Computed values

low-density non-crystalline InGaZnO4 (mass density 4.75 g/cm³), In atom (neighbours O at 2.11, 2.11, 2.12 and 2.13 Å; H at 1.89 Å; nearest metal Zn at 3.09 Å; 1.89 Å from the defect) at an O vacancy holding one H (charge 0; as H on metal; the missing O was bonded to 2 In and 1 Ga; nearest metals Ga at 1.7 Å, In at 1.9 Å, Ga at 3.3 Å, In at 3.4 Å and Zn at 3.7 Å)
functional: LAK on r²SCAN geometries
remark: not checked against measurements; a learned potential made the glass; the isotropic part lacks core polarization; this form is never the stable one in HSE06
isotropic ¹¹⁵In hyperfine coupling: 96.0 MHz
principal ¹¹⁵In hyperfine value (smallest in size): 92.0 MHz
principal ¹¹⁵In hyperfine value (middle in size): 92.0 MHz
principal ¹¹⁵In hyperfine value (largest in size): 105 MHz